First-principles data

Formula  Case  Theory  Remark  EB(Ir 4f7/2) (EF = 0, calibrated to one experimental line) [eV]  ΔBE(Ir 4f7/2) vs. the substrate peak [eV]
adsorbate-free Ir (111) facet  surface Ir atom (bonded to 9 Ir, and to C and Ir of the adsorbate; 0.3 Å above the adsorbate-free surface's top heavy atom) beside intact adsorbed (1,3-cyclohexadiene)(methylcyclopentadienyl)iridium, θ = 0.98 nm⁻²  RPBE ΔSCF on r2SCAN+rVV10 geometries  its lab check passed, but had no case like this; partly dissociated, with a bond stretched by over 18%  60.47  -0.33